{"formula": "Σ11(113)[1-10] STGB in bcc Nb", "xc": "RPBE", "remark": "not checked against measurements", "work of separation [J/m²]": 3.41}
{"formula": "amorphous In-Ga-Zn oxide (In:Ga:Zn = 2:1:1)", "case": "O atom (neighbours Ga at 1.80 Å (which has 4 O), Ga at 1.81 Å (4 O), In at 2.60 Å (6 O)), defect-free, quenched sample 2, 1 eV broadening, energy scale calibrated to ZnO's measured peak", "xc": "r2SCAN with a full core hole", "remark": "not checked against measurements; a learned potential made the glass", "peak cross-section of the O K-edge absorption (1st of 3 peaks) [Mb]": 0.98, "peak cross-section of the O K-edge absorption (2nd of 3 peaks) [Mb]": 0.68, "peak cross-section of the O K-edge absorption (3rd of 3 peaks) [Mb]": 0.51}
{"formula": "a-SiO2 with a Si-CH3 coverage of 4.1 nm⁻²", "case": "reaction RuO4 → RuO4* (with its Ru=O added across a bond of the surface's Si, which opens), slab cell with a surface area of 1.45 nm²", "xc": "optB88-vdW//r2SCAN+rVV10", "remark": "r2SCAN+rVV10 missed its lab check on barriers; may include the release of crowding strain; one patch of a glass that a learned potential made; the slab may have a lower form", "transition-state energy (relative to the separated reactants) [eV]": 1.24}
{"formula": "silylation channel of the gas-phase ScCl3 + Si2H6 reaction leading to Sc(SiH3)Cl2 + SiH3Cl", "xc": "PBE0-D3(BJ)//ωB97X-D3(BJ)", "remark": "not checked against measurements", "reaction enthalpy at 298 K [kJ/mol]": 134.0}